HSE06+D3 gives CoP$_{3}$ skutterudite a C33 of 378 GPa, a C44 of 135 GPa and a C66 of 135 GPa. r²SCAN+U+rVV10 predicts that the rubidium copper chloride Rb$_{2}$CuCl$_{4}$ in Cmce has a C33 of 34.9 GPa, a C44 of 16.0 GPa and a C66 of 4.5 GPa. LDA predicts that the indium phosphide InP has a C33 of 100 GPa, a C44 of 45.4 GPa and a C66 of 45.4 GPa. Measurements on InP (F-43m) find a C44 of 45.6 GPa (zincblende, 300 K). AM05 predicts that BIBO (BiB$_{3}$O$_{6}$) (remark: it relaxed far from the starting structure) has a C33 of 120 GPa, a C44 of 6.3 GPa and a C66 of 64.4 GPa.